First-principles data

the reaction Mo(PF)F2* → Mo(PF)F* + F* on Mo(110) | rev-vdW-DF2 | molybdenum-fluorine distance in the activated complex (bond being broken): 2.21 angstrom | ν‡ (magnitude of the imaginary frequency, fixed slab): 42 1/cm | net Bader charge on the adsorbate in the activated complex: -1.44 e | ZPE correction to the forward barrier: -0.01 eV
the reaction MoF6* → MoF5* + F* on Mo/N-terminated β-Mo2N(001) | rev-vdW-DF2 (remark: the barrier may be too low, as DFT didn't follow the whole path) | molybdenum-fluorine distance in the activated complex (bond being broken): 2.68 angstrom | ν‡ (magnitude of the imaginary frequency, fixed slab): 120 1/cm | net Bader charge on the adsorbate in the activated complex: -1.60 e | ZPE correction to the forward barrier: -0.01 eV